Calculated properties

InAsSe$_3$S (P1, #1) by r2SCAN+rVV10 → electron mass (at 14° from the normal to the ab plane) 0.62 m_e, electron mass (at 10° from [110]) 0.78 m_e, electron mass (at 11° from [1−10]) 0.82 m_e
Ca$_3$HgCl$_8$ (R$\bar{3}$m, #166) by r2SCAN+rVV10 → electron mass (in the ab plane) 0.50 m_e, electron mass (along c) 0.74 m_e